Computed values

KZr2Te3 (P-6m2, hexagonal) | r2SCAN (remark: the magnetic order is undecided) | largest site-resolved magnetic moment: 0.33 μB | volume magnetization μ_0M: 0.07 T | magnitude of the spin polarization at the Fermi level: 33 % | energy gain of the FM state over the most stable alternative spin configuration: 0.0 meV per magnetic atom